{"compound": "the reaction CH3CH(CH3)OH* → CH3CH(CH2)OH* + H* on Ru(0001) precovered with 2.5 acac per nm²", "system": "1.59 nm² cell, acac: acetylacetonate", "method": "r2SCAN+rVV10//rev-vdW-DF2", "remark": "the same calculation in rev-vdW-DF2 missed its lab check on clean surfaces' barriers; any barrier to entering the layer is left out", "energy of the transition state relative to the gas-phase reactant [eV]": -0.08}
{"compound": "*MoO2I2 → *MoOI2 + *O on CH3*-precovered Mo(321), 7.2 CH3* nm⁻²", "system": "1.11 nm² cell", "method": "r2SCAN+rVV10//rev-vdW-DF2", "remark": "the same calculation in rev-vdW-DF2 missed its lab check on clean surfaces' barriers; the saddle has no imaginary mode on a rigid slab; the layer rearranges into a higher form than its reference, and a lower one may exist; the search may have missed a lower arrangement of the layer", "energy of the transition state relative to the gas-phase reactant [eV]": -3.73, "energy of the transition state less that on the clean surface, both relative to the gas [eV]": 3.90}
{"compound": "reaction N2H4* → 2 NH2* on Rh(111) precovered with 2.5 Me-amd per nm²", "system": "1.57 nm² cell, Me-amd: N,N'-dimethylacetamidinate", "method": "rev-vdW-DF2", "remark": "this method missed its lab check on clean surfaces' barriers; any barrier to entering the layer is left out", "energy of the transition state relative to the gas-phase reactant [eV]": -0.74}
{"compound": "the reaction Ni(iPr-amd)2* → Ni(CH3CH(CH3)NC(CH2)NCH(CH3)CH3)(iPr-amd)* + H* on Ni/Si-terminated NiSi(111) precovered with 3.9 Cl per nm²", "system": "1.54 nm² cell, iPr-amd: N,N'-diisopropylacetamidinate", "method": "optB88-vdW//rev-vdW-DF2", "remark": "the same calculation in rev-vdW-DF2 missed its lab check on clean surfaces' barriers; the saddle has no imaginary mode on a rigid slab; the surface itself rearranges; the layer rearranges into a higher form than its reference, and a lower one may exist; the search may have missed a lower arrangement of the layer", "energy of the transition state relative to the gas-phase reactant [eV]": -1.13}
{"compound": "WOF4(a) → WOF3(a) + F(a) on Si-terminated t-WSi2(112) predosed to a coverage of 5.6 I atoms/nm²", "system": "1.24 nm² cell", "method": "rev-vdW-DF2", "remark": "this method missed its lab check on clean surfaces' barriers; the layer has a lower arrangement that the search missed; the surface itself rearranges; the layer rearranges into a higher form than its reference, and a lower one may exist; may include a further rebuilding of the surface", "energy of the transition state relative to the gas-phase reactant [eV]": 0.67}
{"compound": "HCl* → Cl* + H* elementary step on the (110) facet of Mo3Si (Si termination, 8.9 C/nm² precoverage)", "system": "1.35 nm² cell", "method": "rev-vdW-DF2", "remark": "this method missed its lab check on clean surfaces' barriers; the surface itself rearranges; may include a further rebuilding of the surface; any barrier to entering the layer is left out", "energy of the transition state relative to the gas-phase reactant [eV]": -0.11}
{"compound": "reaction Ti(CH3)2Cp2* → Ti(CH2)(CH3)Cp2* + H* on Si-terminated C54-TiSi2(111) precovered with 8.8 Cl per nm²", "system": "1.82 nm² cell", "method": "RPBE//rev-vdW-DF2", "remark": "the barrier may be far too high, as the path may not begin at the reactant's lowest pose; the surface itself rearranges; counts from the reactant's rearranged layer; the top may be too high, as its layer is in a higher form than the reactant's; may include a further rebuilding of the surface; only an estimate, as no saddle converged", "energy of the transition state relative to the gas-phase reactant [eV]": 3.93}
{"compound": "SiH4(a) → SiH3(a) + H(a) on Si-terminated t-MoSi2(112) predosed to a coverage of 6.5 Br atoms/nm²", "system": "1.24 nm² cell", "method": "optB88-vdW//rev-vdW-DF2", "remark": "the same calculation in rev-vdW-DF2 missed its lab check on clean surfaces' barriers; the layer has a lower arrangement that the search missed; the surface itself rearranges; the layer rearranges into a higher form than its reference, and a lower one may exist", "energy of the transition state relative to the gas-phase reactant [eV]": 0.38, "energy of the transition state less that on the clean surface, both relative to the gas [eV]": 0.11}
{"compound": "Si2H6* → SiH3SiH2* + H* on F-precovered, Si-terminated NbSi2(10-12) (16.3 F/nm²)", "system": "1.53 nm² cell", "method": "optB88-vdW//rev-vdW-DF2", "remark": "the same calculation in rev-vdW-DF2 missed its lab check on clean surfaces' barriers; the layer has a lower arrangement that the search missed; the surface itself rearranges; the layer rearranges into a higher form than its reference, and a lower one may exist; may include a further rebuilding of the surface", "energy of the transition state relative to the gas-phase reactant [eV]": 1.27}
{"compound": "the reaction O2* → 2 O* on Ir(111) precovered with 1.9 hfac per nm²", "system": "1.61 nm² cell, hfac: hexafluoroacetylacetonate", "method": "optB88-vdW//rev-vdW-DF2", "remark": "the same calculation in rev-vdW-DF2 missed its lab check on clean surfaces' barriers; any barrier to entering the layer is left out", "energy of the transition state relative to the gas-phase reactant [eV]": -1.38}
{"compound": "SiH3–Cl bond-breaking step SiH3Cl* → SiH3* + Cl* on Si-terminated TaSi2(10-12) with 7.9 CH3 nm⁻² preadsorbed", "system": "1.53 nm² cell", "method": "optB88-vdW//rev-vdW-DF2", "remark": "the same calculation in rev-vdW-DF2 missed its lab check on clean surfaces' barriers; the layer has a lower arrangement that the search missed; the barrier may be far too high, as the path may not begin at the reactant's lowest pose; the saddle has no imaginary mode on a rigid slab; the surface itself rearranges; further bonds break past the saddle", "energy of the transition state relative to the gas-phase reactant [eV]": 0.68, "energy of the transition state less that on the clean surface, both relative to the gas [eV]": 1.18}
{"compound": "reaction Al(CH3)2Cl* → Al(CH3)2* + Cl* on Al-terminated θ-CuAl2(001) precovered with 3.8 (Cp) per nm²", "system": "1.83 nm² cell", "method": "rev-vdW-DF2", "remark": "this method missed its lab check on clean surfaces' barriers; the barrier may be far too high, as the path may not begin at the reactant's lowest pose; the surface itself rearranges; the layer rearranges into a higher form than its reference, and a lower one may exist; the search may have missed a lower arrangement of the layer; any barrier to entering the layer is left out; only an estimate, as no saddle converged", "energy of the transition state relative to the gas-phase reactant [eV]": 0.28}